{"formula": "GeSe", "case": "sheet, +1% uniaxial strain in its plane, at right angles to a shortest lattice vector", "xc": "PBEsol", "transverse in-plane strain ε_trans [%]": -0.349}
{"formula": "niobium tungsten sulfide NbW3S8", "case": "2D form, uniaxial strain εxx = +2.4%, x ∥ shortest lattice vector", "xc": "PBEsol", "transverse in-plane strain ε_trans [%]": -0.587}
{"formula": "Bi3SbTe6", "case": "sheet, +1.2% uniaxial strain along a shortest lattice vector", "xc": "PBE", "transverse in-plane strain ε_trans [%]": -0.314}
{"formula": "MoReS2Te2", "case": "2D form, uniaxial strain εxx = -1.2%, x ∥ shortest lattice vector", "xc": "PBEsol", "transverse in-plane strain ε_trans [%]": 0.305}